DFT results

Calculations on trigonal In5GaP3Sb3 [P3m1, trigonal] with PET-MAD-S 1.6 (machine-learned potential) yield an energy of formation of -0.26 eV per atom. Calculations on Hf6RuRh [I4/mmm] with BLYP yield an energy of formation of -0.41 eV per atom. With PBEsol, we obtain for CsS3Cl [R3m] an energy of formation of -0.40 eV per atom. With PET-MAD-S 1.6 (machine-learned potential), we obtain for hexagonal dihafnium sulfide (Hf2S) [P6_3/mmc, hexagonal] an energy of formation of -1.18 eV per atom. With PET-OMat-S (machine-learned potential), we obtain for Fe3CoS6 [R-3] an energy of formation of -0.35 eV per atom. With rev-vdW-DF2, we obtain for monoclinic Re4Se3Te5 [Cm, monoclinic] an energy of formation of -0.02 eV per atom. With HSE06, we obtain for monoclinic barium pyroarsenate (Ba2As2O7) [C2/m, monoclinic] an energy of formation of -2.14 eV per atom. With r2SCAN, we obtain for tetragonal Hf4MoGa [P4/mcc, tetragonal] an energy of formation of -0.16 eV per atom. Calculations on CdAl2Te4 [P-42m] with PET-OMAD-S (machine-learned potential) yield an energy of formation of -0.39 eV per atom. Calculations on orthorhombic ZnGa2Po4 [Ama2, orthorhombic] with PET-MAD-S 1.6 (machine-learned potential) yield an energy of formation of -0.25 eV per atom. Calculations on rhombohedral SnPb4Se5 [R-3m, rhombohedral] with r2SCAN yield an energy of formation of -0.63 eV per atom. Calculations on CuTi4Al5 [P4/mmm] with PBEsol yield an energy of formation of -0.39 eV per atom.